When Hf₆Zr₂Fe [P6̄2m, No. 189] is calculated with r2SCAN with spin–orbit coupling, the magnetocrystalline anisotropy constant is 0.17 MJ/m³ and the E_MAE is 0.21 meV per magnetic atom. We ran r2SCAN with spin–orbit coupling on LiTi₃Se₆ [P3̄m1, No. 164] and found that its magnetocrystalline anisotropy constant is -0.084 MJ/m³, its E_MAE is -0.054 meV per magnetic atom and its magnetic polarization J (spin only) is 0.05 T. When TaCo₂Rh [P4/mmm, No. 123] is calculated with r2SCAN with spin–orbit coupling, the magnetocrystalline anisotropy constant is 3.02 MJ/m³, the E_MAE is 0.49 meV per magnetic atom, the magnetocrystalline anisotropy field μ₀H_A is 19 T, the κ (magnetic hardness) is 4.78 and the BH_max limit is 33 kJ/m³. We ran r2SCAN with spin–orbit coupling on Ni₃Pt₂Au [P4/mmm, No. 123] and found that its magnetocrystalline anisotropy constant is 2.92 MJ/m³, its E_MAE is 0.49 meV per magnetic atom, its magnetocrystalline anisotropy field μ₀H_A is 15 T, its κ (magnetic hardness) is 3.95 and its BH_max limit is 47 kJ/m³. We ran r2SCAN with spin–orbit coupling on LaCo₂As₂ [I4/mmm, No. 139] and found that its magnetocrystalline anisotropy constant is 0.24 MJ/m³, its E_MAE is 0.065 meV per magnetic atom, its magnetocrystalline anisotropy field μ₀H_A is 2.3 T, its κ (magnetic hardness) is 2.09 and its BH_max limit is 14 kJ/m³. We ran r2SCAN with spin–orbit coupling on YCo4Si2 [P42/mnm] and found that its magnetocrystalline anisotropy constant is 1.16 MJ/m³, its E_MAE is 0.17 meV per magnetic atom, its magnetocrystalline anisotropy field μ₀H_A is 4.1 T, its κ (magnetic hardness) is 1.72 and its BH_max limit is 98 kJ/m³. We ran r2SCAN with spin–orbit coupling on Pd₉Cu₂Ag [P4/mmm, No. 123] and found that its magnetocrystalline anisotropy constant is -0.029 MJ/m³, its E_MAE is -0.0035 meV per magnetic atom and its magnetic polarization J (spin only) is 0.08 T. We ran r2SCAN with spin–orbit coupling on Nb₅Cr₄Fe [P4/mmm, No. 123] and found that its magnetocrystalline anisotropy constant is 0.077 MJ/m³ and its E_MAE is 0.014 meV per magnetic atom. When MnNi₉Zn₂ [P4/mmm, No. 123] is calculated with r2SCAN with spin–orbit coupling, the magnetocrystalline anisotropy constant is -0.20 MJ/m³ and the E_MAE is -0.021 meV per magnetic atom. We ran r2SCAN with spin–orbit coupling on ScFe10Si2 [Immm] and found that its magnetocrystalline anisotropy constant is 0.057 MJ/m³, its E_MAE is 0.0058 meV per magnetic atom, its magnetocrystalline anisotropy field μ₀H_A is 0.085 T, its κ (magnetic hardness) is 0.16 and its BH_max limit is 108 kJ/m³. We ran r2SCAN with spin–orbit coupling on LaNiRuP₂ [I4̄m2, No. 119] and found that its magnetocrystalline anisotropy constant is -0.23 MJ/m³ and its E_MAE is -0.060 meV per magnetic atom. When VMn₂Zn [P4/mmm, No. 123] is calculated with r2SCAN with spin–orbit coupling, the magnetocrystalline anisotropy constant is -0.52 MJ/m³ and the E_MAE is -0.060 meV per magnetic atom. We ran r2SCAN with spin–orbit coupling on TiCoZn₂ [Pmmn, No. 59] and found that its magnetocrystalline anisotropy constant is 0.13 MJ/m³ and its E_MAE is 0.044 meV per magnetic atom. When Co2Ni [Immm] is calculated with r2SCAN with spin–orbit coupling, the magnetocrystalline anisotropy constant is 1.15 MJ/m³, the E_MAE is 0.076 meV per magnetic atom, the magnetocrystalline anisotropy field μ₀H_A is 1.8 T, the κ (magnetic hardness) is 0.75 and the BH_max limit is 507 kJ/m³. When BaFe₂(P₂O₇)₂ [P1̄, No. 2] is calculated with r2SCAN with spin–orbit coupling, the magnetocrystalline anisotropy constant is 0.017 MJ/m³ and the E_MAE is 0.015 meV per magnetic atom. When Sc4TiAu5 [P4/mmm] is calculated with r2SCAN with spin–orbit coupling, the magnetocrystalline anisotropy constant is 1.32 MJ/m³ and the E_MAE is 1.6 meV per magnetic atom.